## (11-20)-oriented trigonal NiRu surface (space group P3m1, no. 156), 5.2 Å thick layer
r2SCAN results
remark: doubtful
electron work function: 4.41 eV

## (11-20)-oriented rhombohedral ZrScN₂ surface (space group R-3m, no. 166), 11.2 Å thick layer
r²SCAN+SOC results
electron work function: 2.49 eV

## V6PtNi (space group Pm-3), Co substituting for Ni, 1 in 4
HISS results
density of states within about 0.4 eV of the Fermi energy: 0.698 states/eV per atom

## MgY2Rh (space group P4/mmm), Ca substituting for Mg, 1 in 8
r²SCAN+rVV10+SOC results
density of states within about 0.4 eV of the Fermi energy: 0.721 states/eV per atom